Simulation summary

PBEsol+U run on La3CoGaS7 (space group P63, #173) finished: largest on-site spin moment = 2.615 μ_B
MS0 run on CaMoSiO5 (space group C2/c, #15) finished: largest on-site spin moment = 1.739 μ_B